Computed values

vdW-DF2 gives a neutral Li(i) center in double perovskite NaLa2IrO6 (relative to the pure elements, supercell of 40 atoms) (remark: doubtful: it includes the strain energy of another functional's geometry) a defect formation energy of -1.3 eV.

Experimentally, Al2S3 (α, P61) has a band gap of 4.1 eV (300 K). GW (G0W0@r²SCAN) gives Al2S3 [C2/m] a computed smallest direct gap of 3.078 eV.

rVV10 predicts that a neutral V(Te) center (site 2 of 6) in HfZrPtTe6 [P3m1, trigonal] (relative to the pure elements, supercell of 36 atoms) has a defect formation energy of 3.2 eV.

HSE06 gives a Sb(Cu) center in SrCu2B2O6 [I4/mcm, tetragonal] (1 out of 8) (remark: not the ground state) a computed gap between filled and empty levels of 0.000 eV, a net spin moment of the cell of 6 μB and a largest spin moment on one atom of 0.732 μB.